r²SCAN+rVV10 predicts that a surface O atom (bonded to Si, and to Sr of the adsorbate; 0.3 Å below the adsorbate-free surface's top heavy atom) beside reacted Sr(C5Me5)2 (split into C10H15Sr (on O) and C10H16 (with H from the slab, with no bond to the surface)) on α-cristobalite SiO₂(101) surface with 4.9 single silanol groups per nm² (adsorbed at an areal density of 0.61/nm²) (remark: other products may be lower) has a bond length O-Si of 1.57 Å and a bond length O-Sr (to the adsorbate) of 2.36 Å.